First-principles data

- Pb2CdZnCu4Te8 (space group Amm2, no. 38): MS0 (remark: doubtful: it includes the strain energy of another functional's geometry) mixing enthalpy with respect to I-42m Cu2CdPbTe4 and I-42m Cu2ZnPbTe4 1.869 meV/atom